Calculated properties

gas-phase ligand exchange Mo(CH2CHCH2)Cp(CO)2 + Al(C2H5)3 → Mo(C2H5)Cp(CO)2 + Al(CH2CHCH2)(C2H5)2 by ωB97M-V//ωB97X-D3(BJ) (remark: not checked against measurements) → reaction enthalpy ΔHr (298 K) 83.6 kJ mol⁻¹, reaction Gibbs energy ΔrG at 100 °C and 1 bar 81.1 kJ mol⁻¹, reaction Gibbs energy ΔrG at 200 °C and 1 bar 79.6 kJ mol⁻¹, reaction Gibbs energy ΔrG at 300 °C and 1 bar 77.9 kJ mol⁻¹, reaction Gibbs energy ΔrG at 400 °C and 1 bar 76.1 kJ mol⁻¹
vapor-phase conversion of RhCl(CO) into RhH(PH2)Cl(CO) via PH3 oxidative addition by PBE0-D3(BJ)//ωB97X-D3(BJ) (remark: the same calculation in ωB97M-V missed its lab check on transition metals' reaction enthalpies) → reaction enthalpy ΔHr (298 K) -144.6 kJ mol⁻¹
gas-phase proton-transfer ligand exchange between WOF4 and CH3C(O)OH forming WO(CH3C(O)O)F3 + HF by r2SCAN-D4//ωB97X-D3(BJ) (remark: the same calculation in ωB97M-V missed its lab check on transition metals' reaction enthalpies) → reaction enthalpy ΔHr (298 K) 6.9 kJ mol⁻¹
gas-phase oxidative addition Rh(hfac)(CO)2 + N2H4 → Rh(hfac)(NH2)2(CO)2, hfac: hexafluoroacetylacetonate by r2SCAN-D4//ωB97X-D3(BJ) (remark: the same calculation in ωB97M-V missed its lab check on transition metals' reaction enthalpies; a species has a lower, rearranged form) → reaction enthalpy ΔHr (298 K) -6.0 kJ mol⁻¹